[DFT (r2SCAN)] Ge3S2Se [P-3m1]: bulk modulus B0 = 66 GPa
[PET-MAD-S 1.6 (machine-learned potential)] Ag3CuIn8 [C222]: bulk modulus B0 = 59 GPa
[MACE-MPA-0 (machine-learned potential)] NbRu₂IrO₈ [Imm2]: bulk modulus B0 = 237 GPa
[Stillinger-Weber (force field)] wurtzite cadmium telluride [P6₃mc]: bulk modulus B0 = 43 GPa [lab value: CdTe (zincblende, F-43m): bulk modulus = 42.4 GPa]
[CHGNet 0.3.0 (machine-learned potential)] BaHfO2S [P4/mmm]: bulk modulus B0 = 105 GPa
[PET-OMAD-S (machine-learned potential)] Pb₄CdSe₃Te₂ [Cm]: bulk modulus B0 = 49 GPa
[SevenNet-l3i5+D3(BJ) (machine-learned potential)] YGaO₃ [R32]: bulk modulus B0 = 163 GPa
[PET-MAD-S 1.6 (machine-learned potential)] MoSiC₂ [P3m1]: bulk modulus B0 = 213 GPa
[PET-OMat-S (machine-learned potential)] ScInYGaN₄ [P2/m]: bulk modulus B0 = 159 GPa
[PET-OMat-S (machine-learned potential)] NaAgClBr [R3m]: bulk modulus B0 = 27 GPa
[rigid-ion Morse (force field)] ordered Sn₀.₅Ge₀.₅O₂ [Cmmm]: bulk modulus B0 = 247 GPa
[MACE-MPA-0 (machine-learned potential)] Ge7Sn [P3m1]: bulk modulus B0 = 67 GPa
[SevenNet-l3i5 (machine-learned potential)] Ta2TiRuO8 [P2/m]: bulk modulus B0 = 228 GPa
[DFT (PBEsol)] CdHgS2 [P-4m2]: bulk modulus B0 = 61 GPa
[PET-OMat-S (machine-learned potential)] SnC₅Si₂ [P3m1]: bulk modulus B0 = 165 GPa
[GFN1-xTB (tight binding)] Ga₂AlPAs₂ [P3m1]: bulk modulus B0 = 60 GPa